Computed values

HSE gives Ni substituting for Cu in Cu2ZnSiSe4 (Pmn21) (1 in 8) a unit-cell parameter a of 7.763 Å, a b of 6.834 Å, a cell length c of 6.491 Å, an average nearest-neighbor distance at the 4-coordinate dopant site of 2.424 Å and a change in average atomic volume of -0.041 %.